With HSE, we obtain for a V_Ga-H_i pair in AsGa (charge -1, spin 1/2, about Cs symmetry, nucleus: As with 3 Ga at 2.43 to 2.46 Å, with the most spin, mean of 2 alike) (remark: probably depends on the cell's size) a CQ(⁷⁵As) of 44.3 MHz, a η_EFG of 0.53, a Voronoi spin population of the atom of 0.252 electrons, a l = 0 projected spin population in the atom's PAW sphere of 0.017 electrons and a site-projected net spin of p character (PAW sphere) of 0.132 electrons.